Q: What does ωB97X-D3(BJ) give for gaseous InBr⁺ (doublet, cation of: indium monobromide)?
A: The d(In–Br) is 2.426 Å.

Q: What does PBE0-D3(BJ) give for gaseous InBr3(PMe3)?
A: The central-atom-to-ligand In-Br distance is 2.491 Å, the central-atom-to-ligand In-P distance is 2.586 Å, the intrinsic atomic orbital (IAO) charge of the central In atom is 0.62 e and the atoms-in-molecules (AIM) charge of the central In atom is 1.38 e.